Computed values

Crystal & Space group & System & Functional & Remark & Formation energy per atom [eV per atom] \\
\hline
Sc2PdGa3 & P63/mmc & - & LDA & doubtful: it includes the strain energy of another functional's geometry & -0.7 \\
Y3LaO6 & R-3 & - & r2SCAN & - & -3.8 \\
Ir2Si & Fm-3m & - & PBEsol & - & -0.5 \\
Y4Ni3RuGa & Cm & - & mBEEF & doubtful: it includes the strain energy of another functional's geometry & -0.5 \\
Co7Pd3 & P-6m2 & - & r2SCAN+rVV10 & - & 0.1 \\
La3Al2Sn2 & Immm & - & MACE-MPA-0 (machine-learned potential) & - & -0.7 \\
Bi3Sb3S2Te7 & P1 & sheet, 1 layer & r2SCAN+D4 & doubtful: it includes the strain energy of another functional's geometry & -0.2 \\
SnGeSe4 & P-42c & - & HSE06 & - & -0.3 \\
V8Ru & I4/mmm & - & MACE-MPA-0 (machine-learned potential) & - & -0.2 \\
RhAl8 & I4/mmm & - & WC & doubtful: it includes the strain energy of another functional's geometry & -0.2 \\
YNi2Zn & Pmma & - & PBEsol & - & -0.4 \\
V4ZnGeC2 & P-6m2 & - & HSE06 & doubtful: it includes the strain energy of another functional's geometry & -0.5 \\